Computed values

NF₃ on an otherwise clean Pt(111) surface, molecular adsorption, coverage 0.94 nm⁻² / r2SCAN+rVV10 (remark: at best metastable, as a reacted form is lower in r2SCAN+rVV10) / d_min(N_ads-Pt_surf) 2.26 Å / largest change in F-N bond length on adsorption -0.004 Å